tetragonal MoCuF₆ in I4/mmm by r2SCAN+U -> average electron effective mass 1.50 m₀
monoclinic CdSbP in C2 by r2SCAN+rVV10 -> average electron effective mass 0.24 m₀
rhombohedral ThCe₃Cs₃Se₈ in R3̄m by r2SCAN+rVV10 -> average electron effective mass 8.90 m₀
monoclinic RuMgLi₂O₄ in P2/m by r2SCAN meta-GGA -> average electron effective mass 3.60 m₀
tetragonal NbK₂OF₅ in I4 by r2SCAN meta-GGA -> average electron effective mass 41.00 m₀
triclinic ordered Na₁.₅Li₀.₅NpO₃ in P1̄ by r2SCAN meta-GGA -> average electron effective mass 21.00 m₀
CdS2O3·2H2O in P21/c by r2SCAN+rVV10 -> average electron effective mass 0.48 m₀
orthorhombic CuNa₃H₄ in Pmn2₁ by r2SCAN meta-GGA -> average electron effective mass 0.71 m₀
orthorhombic K₂EuWO₈P in Ibca by r2SCAN meta-GGA -> average electron effective mass 49.00 m₀
RbTlSnBr4 in I4mm by r2SCAN+rVV10 -> average electron effective mass 0.27 m₀
Pd2US4 in I41/a by r2SCAN meta-GGA -> average electron effective mass 11.00 m₀
K2Ni2CoO6 in C2/m by r2SCAN+U -> average electron effective mass 6.40 m₀
La4CoO8 in Cmmm by r2SCAN+U -> average electron effective mass 3.30 m₀
cubic Zn₄P₆N₁₂Se in I4̄3m by r2SCAN meta-GGA -> average electron effective mass 0.82 m₀
rhombohedral La₂SF₄ in R3̄m by r2SCAN meta-GGA -> average electron effective mass 4.20 m₀
trigonal CaSr₂As₂ in P3̄m1 by r2SCAN+rVV10 -> average electron effective mass 0.44 m₀